Computed values

Calculations on KRhPaS3 (space group Cmcm) with DFT (r2SCAN) yield an interband imaginary permittivity ε″ at 3 eV of 6.5 and an interband imaginary permittivity ε″ at 5 eV of 4.9. With DFT (r2SCAN), we obtain for AgB2Rh5Sc2 (space group P4/mbm) an unscreened Drude plasma energy of 3.64 eV, a smallest principal value of unscreened ħω_p of 2.38 eV, a lowest plasmon energy ħω_pl of 19.29 eV, a plasmonic figure of merit −ε′/ε″ at 633 nm of 0.10, a total solar absorptance of an opaque surface of 43 % and a luminous transmittance of a 10 nm thick film of 22 %. Calculations on Cl9Cs3Hg2Mn (space group R-3m) with hybrid DFT (HSE06) yield a calculated smallest direct band-gap energy Eg,dir of 2.31 eV and a calculated SOC-corrected band gap of 2.22 eV. Calculations on CaLaFe2O6 (space group P21/m) with hybrid DFT (HSE06) yield a calculated smallest direct band-gap energy Eg,dir of 0.27 eV. With r2SCAN+rVV10, we obtain for the 121Sb Mössbauer effect in Br11Sb (space group P-1) a δIS (Sb, rel. to InSb) of 2.39 mm/s, a Sb quadrupole interaction eQV_zz of -4.79 mm/s, a principal EFG component Vzz at the Sb site of 10.9 ×10²¹ V/m² and an asymmetry parameter of the electric field gradient at Sb of 0.19. Calculations on SrB2O(OH)6·2H2O (space group P-1) with r2SCAN+rVV10 yield an electron effective mass m* (in-plane) of 0.55 m0, an electron DOS effective mass of 0.55 m0, an effective density of states in the conduction band at 300 K of 1e+19 cm⁻³, an energy separation between the two lowest conduction bands of 2.07 eV, a hole mass of 18 m0 and an in-plane hole effective mass of 15 m0. Calculations on Cu2InIrO6 (space group C2/c) with r2SCAN+U yield a formation enthalpy of -1.0 eV atom⁻¹. With DFT (r2SCAN), we obtain for Ta2NbWB4 (space group Amm2) an average Bader volume of Ta of 12.4 Å³, an average Bader volume of Nb of 12.3 Å³, an average Bader volume of W of 14.4 Å³ and an average Bader volume of B of 9.1 Å³.